DFT results

PET-OMat-S (machine-learned potential) run on CoNi3Pt4Se16 (P1) (remark: doubtful: it includes the strain energy of another functional's geometry) finished: E_mix (ref. CoPtSe4 and NiPtSe4, both P1) = -3.729 meV per atom